Simulation summary

DFT (PBEsol) run on Y2ScGa6 (P6/mmm), (10-10) slab, 6.3 Å film finished: γ_surf = 1.31 J/m^2
r2SCAN+rVV10 run on CaSn2S5 (Pmmn), ultrathin sheet, 3 layers finished: average electron effective mass = 0.29 m0